alpha-quartz SiO2, Al at the Si position neighboring As at the Si position, overall spin moment 1 μB when the defect charge is -1, 0 μB when it is -2; DD-r2SCAN (remark: one charge is never the lowest (negative U); the pair isn't bound at some charges; such values missed their lab check); emission width at 0 K (electron capture at charge -1): 0.78 eV; emission width at 0 K (hole capture at charge -2): 0.69 eV
Ni at the Σ5 (210)[001] symmetric tilt grain boundary in fcc Al, interstitial, 5.61 solute atoms per nm²; LAK + Landauer transport (remark: the same calculation in r2SCAN missed its lab check on pure metals' clean boundaries; may not be converged); specific resistance added to the clean boundary's: 0.109 fΩ m²; specific resistance: 0.558 fΩ m²; mean electron reflection probability: 43.6 %; Landauer conductance per area: 0.7810 ×10¹⁵ S/m²
4H-SiC [P63mc, no. 186], S at the C position neighboring an interstitial N atom, C(h) site, total magnetization 1 μ_B (q = 0) and 0 μ_B (q = -1), metastable structure at q = -1; r2SCAN (remark: one charge is never the lowest (negative U); one charge would lose its carrier to a band; such barriers missed their lab check, and real ones can be far lower); classical capture barrier from the configuration-coordinate curves (electron capture at charge 0): 0.11 eV; Marcus capture barrier (electron capture at charge 0): 0.11 eV
V_O filled by one H in amorphous In-W-O, In:W = 14:1, site mean; HSE06 (remark: a learned potential made the glass; not checked against measurements; only 4 of 12 sites gave a value); reaction energy per H of filling the vacancy from H2 gas (negative if favourable) (charge 0 when empty and +1 when filled, Fermi level at the conduction band minimum): -0.74 eV
InAl3P4 [P-43m, no. 215], Hf at the Al position, atomically ordered alloy; DD-RSH-CAM (remark: a further charge may be stable; this method missed its lab check); highest stable charge: 1 e; lowest stable charge: 0.00 e
copper on the gallium site near the interface of a-Al2O3 on a-InGa3Zn2O8, at a depth of 0.4 Å in amorphous InGa3Zn2O8 from interface 1, 4-fold coordinated by O; HSE06 (remark: one site in one model; includes a wider rearrangement of the stack; involves a charge at which the stack's own anions bond to each other; not converged with the cell's size; an unsure charge correction; a broken-symmetry spin state; its depth differs with its charge; includes rebonding); mass-weighted displacement ΔQ between the charge states (+4/-1): 32.6 amu^½ Å
gas-phase dissociative ionization e⁻ + Pt(OH)(dmap) → Pt(OH)⁺ + dmap + 2 e⁻, dmap: 1-dimethylamino-2-propoxo; PBE0-D3(BJ)//ωB97X-D3(BJ) (remark: not checked against measurements); thermochemical threshold energy at 0 K: 13.10 eV
Al8SbAs7 [F-43m], Ir on Al's site, an ordered alloy, on the 16e site with 3 As + 1 Sb neighbours at a mean 2.49 Å; DD-RSH-CAM (remark: spin-orbit coupling matters here, and is left out; less sure for a partly filled d or f shell); transition level above valence band (+1/0): 0.67 eV; transition level below conduction band (+1/0): 1.11 eV; transition level above valence band (0/-1): 1.32 eV; transition level below conduction band (0/-1): 0.46 eV
interstitial H near the interface of orthorhombic HfO2(100) on amorphous Al2O3, 0.2 Å into the amorphous Al2O3 from interface 1, bonded to 1 O at charge +1, bonded to 2 Al at charge -1, Fermi level at the VBM of orthorhombic HfO2, against H2 molecules; HSE06 (remark: one site in one model; its depth differs with its charge; not checked against measurements); formation energy (charge -1): 4.93 eV
Ru(10-10) + 2.2 S/nm² (adsorbed on the bare surface), reaction H2S(g) → S(surface) + H2(g), lateral cell area of 0.92 nm²; r2SCAN+rVV10 (remark: this method missed its lab check; r2SCAN+rVV10's magnetism here may be an artefact); mean reaction energy (from zero up to this coverage): -2.93 eV
Mo [Im-3m], Cu-F pair (Cu on Mo's site and F off-centre on a vacant Mo site), 108-site supercell, 3.29 Å apart, on lattice sites 2.73 Å apart, sharing 1 host neighbour, F beside 5 Mo; PBEsol on rescaled r2SCAN geometries (remark: the same calculation in r2SCAN missed its lab check on indium's pairs in Cu and Ag; may include binding to the vacancy beside F; the interaction reaches far, so further shells and periodic images may matter); binding energy (positive if they attract): 0.197 eV
gaseous Co(EtCp)(HCOO); PW6B95-D3(BJ)//ωB97X-D3(BJ) (remark: a ground state's spin is unsure); energy of the doublet relative to the quartet: 25.8 kJ/mol
zinc-blende SiGe [F-43m], P on Ge's site next to a vacancy of Si, an ordered alloy, net spin 1 μB at charge 0 and 2 μB at charge -1; DD-r2SCAN (remark: the spin is unsure; such barriers missed their lab check, and real ones can be far lower); Marcus capture barrier (electron capture at charge 0): 0.53 eV; Marcus capture barrier (hole capture at charge -1): 0.15 eV
amorphous In-Ga mixed oxide with a molar In-to-Ga ratio of 1:2, O atom (neighbours Ga at 1.91 Å (which has 5 O), Ga at 2.00 Å (5 O), In at 2.10 Å (5 O)), quenched, defect-free, sample ID 3, 1 eV broadening applied, energy calibrant: measured ZnO peak; r2SCAN with a full core hole (remark: not checked against measurements; a learned potential made the glass); peak cross-section of the O K-edge absorption (1st of 5 peaks): 0.89 Mb; peak cross-section of the O K-edge absorption (2nd of 5 peaks): 0.82 Mb; peak cross-section of the O K-edge absorption (3rd of 5 peaks): 0.92 Mb; peak cross-section of the O K-edge absorption (4th of 5 peaks): 0.65 Mb; peak cross-section of the O K-edge absorption (5th of 5 peaks): 0.48 Mb
bare (010)-oriented β-Ga2O3 surface, band of the C-H stretch of CH3 bonded to Si (mixed with the antisymmetric C-H stretch of CH3 bonded to N; one mode per cell) at the reacting site after the step SiMe3(NMe2) → SiMe3* + NMe2*, lateral cell size 1.4 nm²; r2SCAN+rVV10 (remark: the product may have lower forms); mean length of the stretching bonds: 1.097 Å; Cartesian force constant between the bond's two atoms (along the bond): 29.5 eV/Å²; share of the named motion in the band: 62 %
reaction Ni(iPr-dad)2* → Ni(iPr-dad)* + iPr-dad* on Al/Ni-terminated NiAl(110) precovered with 1.8 CH3CH(CH2)CH3 per nm², 1.64 nm² cell, iPr-dad: 1,4-diisopropyl-1,4-diazabutadiene; rev-vdW-DF2 (remark: this method missed its lab check on clean surfaces' barriers; DFT didn't follow the whole path; the clean surface's value is doubtful); energy of the transition state less that on the clean surface, both relative to the gas: 0.23 eV
initially bare α-Al2O3(0001), then modified (added HF: 0.7 per nm²), recoil ejection of F from the surface, F recoil perpendicular to and away from the surface, outermost site, 1 F–Al surface bond, cell area 1.37 nm², 0 K; r2SCAN molecular dynamics (remark: not checked against measurements); outward kinetic energy left to the F once it has escaped (estimated after a recoil of 10.53 eV): 2.66 eV
water-induced rupture of the Ge–Ge bond in the model germanium cluster GeH(GeH3)2-GeH3 with the aid of H3PO4 in aqueous medium, microsolvated by 3 additional H2O, c(etchant) = 1 mol/L, direct path without an adduct; LC-ωPBE-D3(BJ)/SMD//B3LYP-D4 (remark: this method missed its lab check; rough, as its top isn't a saddle; ωB97M-V's barriers for Ge and SiGe are far above those from measured etch rates); Gibbs energy barrier at 25 °C (largest rise from the reactants or any minimum reached first): 197.9 kJ/mol; log10 of the Eyring rate per bond in s⁻¹ (25 °C, 1 mol/L of etchant): -21.9
rutile SnO2 [P42/mnm], Ir on Sn's site, net spin 1 μB at charge +2 and 2 μB at charge +1; r2SCAN (remark: one charge would lose its carrier to a band; from an extrapolated curve; such values missed their lab check); relaxation energy (charge +2, from the geometry of charge +1): 0.55 eV; Huang Rhys factor (charge +2, from the geometry of charge +1): 10
(0001) face of β-Si3N4 bearing 6.0 NH2 and 6.0 NH per 100 Å², reaction N-H* + N-ZnEt* → (N)2Zn* + C2H6 (later ligand exchange; following N-H* + ZnEt2 → N-ZnEt* + C2H6; the grafted Zn is bonded to one N and one NH2 of the surface), periodic cell with a 1.50 nm² cross section; r2SCAN+rVV10; zero-point correction to the activation barrier: -0.14 eV
the gas-phase ligand exchange Ni(tmeda)Cl2 + AlI3 → Ni(tmeda)ClI + AlClI2, tmeda: tetramethylethylenediamine; PBE0-D3(BJ)//ωB97X-D3(BJ) (remark: not checked against measurements); reaction enthalpy at 298 K: -25.3 kJ/mol
Zn2SnO4 (P4122) containing 7.7×10²⁰ cm⁻³ substitutional H on O sites (1.56% site fraction), periodic array of neutral dopants, site beside 3 Zn and 1 Sn, at the undoped r2SCAN lattice, site symmetry 1, no SOC; r2SCAN (remark: the same calculation in HSE06 missed its lab check); optical effective mass along c (undoped host with as many electrons in rigid bands): 0.403 m_e; optical effective mass perpendicular to c (undoped host with as many electrons in rigid bands): 0.397 m_e
clean Ta(110) surface, N atom (in C6H18HfN3; bonded to 2 C and Hf, and to Ta of the surface; one of 2 alike) of the adsorbed product of the step Hf(NMe2)4 → Hf(NMe2)3* + NMe2*, 0.81 nm⁻² coverage; r2SCAN ΔSCF on r2SCAN+rVV10 geometries (remark: its lab check passed, but had no case like this; the product may have lower forms); core-level N 1s binding energy (from the Fermi level, calibrated to one measured line): 398.69 eV
an antiparallel bilayer of MgCl2 on SnS2 in AbC AcB stacking, sites lettered from the bottom, anions in capitals, strained to a common lattice; r2SCAN+rVV10 (remark: not checked against measurements); valence band maximum relative to the vacuum above (at 0.28 of the way from Γ to M): -7.010 eV; share of the valence band maximum on layer 1 from the bottom: 100 %; share of the valence band maximum on layer 2 from the bottom: 0.00 %; conduction band minimum relative to the vacuum above (at M): -5.058 eV; share of the conduction band minimum on layer 1 from the bottom: 99 %; share of the conduction band minimum on layer 2 from the bottom: 1 %
GaN(0001) surface with 75% of the surface Ga sites terminated by OH and 25% by H2O, band of the Ga-O stretch of OH bonded to Ga (mixed with the torsion of OH bonded to Ga; 10 modes per cell), lateral cell size 1.0 nm²; r2SCAN+rVV10 (remark: not checked against measurements; the slab has an unscreened polarization field); infrared intensity (per cell, field normal to the surface): 110 km/mol
amorphous multicomponent oxide with In, Ga and Zn cations in a mole ratio of 4:1:1, O atom (neighbours Ga at 1.83 Å (which has 4 O), In at 2.15 Å (4 O), In at 2.15 Å (5 O); 2.47 Å from the defect) at interstitial H (charge -1; as H on metal; nearest metals In at 1.9 Å, In at 2.0 Å, In at 2.7 Å, In at 2.9 Å and In at 3.5 Å); r2SCAN ΔSCF (remark: not checked against measurements; a learned potential made the glass; usually not the lowest form at this charge; without the cell's charged background, about 0.2 eV higher per unit of positive charge); core-level O 1s binding-energy shift (relative to its element's mean in the defect-free film): -0.09 eV
a single Ga adatom on monolayer MoS2; transition-state theory on rev-vdW-DF2 with r2SCAN+rVV10's prefactor (remark: the same calculation in r2SCAN+rVV10 missed its lab check on barriers; the program warned about an electronic state; only a scale, as the barrier is under 3 kT); rate per path of hopping in the easiest direction (250 °C): 5e+11 s⁻¹; rate per path of hopping in the easiest direction (400 °C): 8.6e+11 s⁻¹
bare Rh(111), ordered monolayer of the sulfonic acid C8H18O3S (R-SO3H → RSO3* + ½ H2, R = octyl), 4.6 molecules per nm², 2 per cell; r2SCAN+rVV10 on rev-vdW-DF2 geometries (remark: this kind of calculation missed its lab check; such changes were mostly too negative); change in work function on coating: -1.40 eV
gas-phase ligand exchange between NbF5 and BBr3 to form NbBrF4 and BBr2F; transition-state theory with Eckart tunneling on CCSD(T)//ωB97X-D3(BJ) (remark: not checked against measurements; overstated, as the saddle lies below the reactants; its basis overbinds saddles with such heavy atoms, so the barrier is probably too low); log10 of the rate constant in cm³ molecule⁻¹ s⁻¹ (100 °C, high-pressure limit): -14.3; log10 of the rate constant in cm³ molecule⁻¹ s⁻¹ (200 °C, high-pressure limit): -14.4; log10 of the rate constant in cm³ molecule⁻¹ s⁻¹ (300 °C, high-pressure limit): -14.4; log10 of the rate constant in cm³ molecule⁻¹ s⁻¹ (400 °C, high-pressure limit): -14.4
WN [Pm-3m, no. 221], Ga at the W position; PBEsol on r2SCAN geometries (remark: not checked against measurements); solution energy (against bulk Ga and bulk W): 2.73 eV
zincblende AlAs [F-43m, no. 216], vanadium at the Al position, overall spin moment 2 μB when the defect charge is 0, 3 μB when it is -1; DD-r2SCAN; mass-weighted displacement ΔQ between the charge states (0/-1): 2.26 amu^½ Å; largest displacement of an atom between the charge states (0/-1): 0.18 Å
InAlP2 (P-4m2) doped with magnesium to 3.4×10²⁰ cm⁻³ (3.12% of the indium sites), neutral dopants arranged periodically in an ordered alloy, fixed undoped r2SCAN cell, without spin-orbit interaction; TASK on r2SCAN geometries (remark: the same calculation in HSE06 missed its lab check); optical effective mass of the holes: 0.604 m_e; unscreened plasma energy: 0.881 eV